Computed values

PdGa2Se4 (No. 136)
functional: r2SCAN+rVV10
E_f: -0.58 eV/atom